r2SCAN predicts that zircon-type ytterbium orthovanadate has a largest single-site spin moment (m<sub>max</sub>) of 0.932 μB. vdW-DF2 gives Li<sub>i</sub><sup>0</sup> in tetragonal Cu<sub>2</sub>MnSiSe<sub>4</sub> (space group I-42m, no. 121) (cell size N<sub>atoms</sub> = 32) a calculated ε(lowest unoccupied) − ε(highest occupied) of 0.000 eV. HSE06 predicts that the tetragonal CrGeO<sub>4</sub> (110) surface (space group I4<sub>1</sub>md, no. 109) (film thickness 8.8 Å) has an ionisation energy of 8.50 eV. HSE06 gives I<sub>Se</sub> in monoclinic La<sub>4</sub>PtSeS<sub>2</sub> (space group P2/m, no. 10) (sublattice concentration 1/4) a DOS near E<sub>F</sub> (about ±0.4 eV) of 0.487 states/eV per atom.